DFT results

Q: What does DFT (r2SCAN) give for NiCu₂Zn (P4/mmm, #123)?
A: The absorption of a small sphere in water (400 to 700 nm) is 16 μm²/μm³ and the absorption of a small sphere in water (700 to 1350 nm) is 4.5 μm²/μm³.

Task: estimate the DFT (r2SCAN) result for cementite-type Pd₃P.
Answer: absorption of a small sphere in water (400 to 700 nm) 20 μm²/μm³ and absorption of a small sphere in water (700 to 1350 nm) 5.3 μm²/μm³

Q: What does DFT (r2SCAN) give for ZrPd₂Cu (Pmmn, #59)?
A: The absorption of a small sphere in water (400 to 700 nm) is 11 μm²/μm³ and the absorption of a small sphere in water (700 to 1350 nm) is 6.4 μm²/μm³.

Task: estimate the DFT (r2SCAN) result for Sr₂PtGa₃ (P6̄m2, #187).
Answer: absorption of a small sphere in water (400 to 700 nm) 20 μm²/μm³ and absorption of a small sphere in water (700 to 1350 nm) 8.0 μm²/μm³

Task: estimate the DFT (r2SCAN) result for La₂Rh₄CuSb₃ (P4̄m2, #115).
Answer: absorption of a small sphere in water (400 to 700 nm) 18 μm²/μm³ and absorption of a small sphere in water (700 to 1350 nm) 6.2 μm²/μm³

Q: What does DFT (r2SCAN) give for Nb₅Cu₄Ge₄ (I4/m, #87)?
A: The absorption of a small sphere in water (400 to 700 nm) is 12 μm²/μm³ and the absorption of a small sphere in water (700 to 1350 nm) is 4.5 μm²/μm³.

Task: estimate the DFT (r2SCAN) result for Y₂RuIr (Fm3̄m, #225).
Answer: absorption of a small sphere in water (400 to 700 nm) 23 μm²/μm³ and absorption of a small sphere in water (700 to 1350 nm) 5.6 μm²/μm³

Task: estimate the DFT (r2SCAN) result for AlB2-type CrB₂.
Answer: absorption of a small sphere in water (400 to 700 nm) 15 μm²/μm³ and absorption of a small sphere in water (700 to 1350 nm) 5.0 μm²/μm³

Task: estimate the DFT (r2SCAN) result for Ta₂NiSi (Amm2, #38).
Answer: absorption of a small sphere in water (400 to 700 nm) 13 μm²/μm³ and absorption of a small sphere in water (700 to 1350 nm) 5.5 μm²/μm³

Q: What does DFT (r2SCAN) give for ZrTa₃C₄ (Pm3̄m, #221)?
A: The absorption of a small sphere in water (400 to 700 nm) is 25 μm²/μm³ and the absorption of a small sphere in water (700 to 1350 nm) is 5.7 μm²/μm³.

Q: What does DFT (r2SCAN) give for Cu₇Ge₃ (C2/m, #12)?
A: The absorption of a small sphere in water (400 to 700 nm) is 17 μm²/μm³ and the absorption of a small sphere in water (700 to 1350 nm) is 2.4 μm²/μm³.

Q: What does r²SCAN+rVV10 give for TiTaSe4 (C2/m)?
A: The absorption of a small sphere in water (400 to 700 nm) is 18 μm²/μm³ and the absorption of a small sphere in water (700 to 1350 nm) is 7.0 μm²/μm³.

Task: estimate the DFT (r2SCAN) result for CuIn₃Ga₃Ge₂ (P6̄2m, #189).
Answer: absorption of a small sphere in water (400 to 700 nm) 5.3 μm²/μm³ and absorption of a small sphere in water (700 to 1350 nm) 1.5 μm²/μm³

Task: estimate the DFT (r2SCAN) result for AgMnOSe (P4/nmm, #129).
Answer: absorption of a small sphere in water (400 to 700 nm) 7.0 μm²/μm³ and absorption of a small sphere in water (700 to 1350 nm) 27 μm²/μm³

Q: What does DFT (r2SCAN) give for Y₃Sc₅S₈ (R3̄m, #166)?
A: The absorption of a small sphere in water (400 to 700 nm) is 61 μm²/μm³ and the absorption of a small sphere in water (700 to 1350 nm) is 3.0 μm²/μm³.

Q: What does DFT (r2SCAN) give for Zr₅Ir (C2/m, #12)?
A: The absorption of a small sphere in water (400 to 700 nm) is 14 μm²/μm³ and the absorption of a small sphere in water (700 to 1350 nm) is 4.4 μm²/μm³.